r2SCAN run on Sr7Ru3O13 (P4/mmm) finished: V/N = 14.1 Å³/atom
r2SCAN+rVV10 run on ordered CdTe0.25Se0.75 (P-43m) finished: V/N = 29.9 Å³/atom
r2SCAN run on Pa2ThAgN5 (R3m) finished: V/N = 16.4 Å³/atom
r2SCAN run on Hf2CBi (R-3m) finished: V/N = 18.4 Å³/atom
r2SCAN+rVV10 run on gallium antimonate (GaSbO4) (P-421m) finished: V/N = 10.7 Å³/atom
r2SCAN run on Li5AgP2O8 (Pm) finished: V/N = 10.4 Å³/atom
r2SCAN run on TiLi2S3 (P-1) finished: V/N = 16.4 Å³/atom
r2SCAN+rVV10 run on ordered K0.5Na0.5GaBiSb3 (Pmn21) finished: V/N = 31.9 Å³/atom
r2SCAN+U run on Rh7Cr12AlO48 (P1) finished: V/N = 13.8 Å³/atom
r2SCAN run on Sc2S3 (C2/m) finished: V/N = 21.6 Å³/atom
HSE06 run on CsCN3 (P-1) finished: V/N = 20.2 Å³/atom
r2SCAN run on Cs6Rb2HfSnO8 (P21) finished: V/N = 25.4 Å³/atom
HSE06 run on CdKCsSiTe4 (C2/c) finished: V/N = 40.0 Å³/atom
r2SCAN run on Pb5Bi4SnGeTe13 (P1) finished: V/N = 35.7 Å³/atom
rev-vdW-DF2 run on GaS2 (R3m) finished: V/N = 24.1 Å³/atom
r2SCAN+rVV10 run on GaAgGeSe4 (I-4) finished: V/N = 24.8 Å³/atom